Ga3As2P (I-4m2) by PET-OMAD-S+D3(BJ) (machine-learned potential) → bulk modulus B_0 74 GPa
Ca6AuSiN2 (Fm-3m) by SCAN → formation enthalpy -0.9 eV per atom
Ga2Sc3N5 (I4/mmm), biaxially strained by +1% in the (100) plane by PBEsol → volume 11 A^3/atom
Al2NiRu (P4/mmm), biaxially strained by -1.6% in the (001) plane by PBE → lowest Γ-point phonon frequency excluding acoustic modes (imaginary reported as negative) 166.2 cm-1
CaSnO2S (P4/mmm) by r²SCAN (remark: doubtful) → near-Fermi-level density of states (DOS, window half-width ≈ 0.2 eV) 0.028 states/eV per atom
WSn3O8 (Pmmm), -0.5% biaxial strain in the (100) plane by PET-OMAD-S (machine-learned potential) → volume 12 A^3/atom
W2SSe3 (P3m1), ε_[1-100] = -0.5%, uniaxial by GFN1-xTB (tight binding) → calculated smallest direct gap 1.700 eV
Ag by SCAN → near-Fermi-level density of states (DOS, window half-width ≈ 0.2 eV) 0.264 states/eV per atom, mean Fermi speed 14.50 10⁵ m/s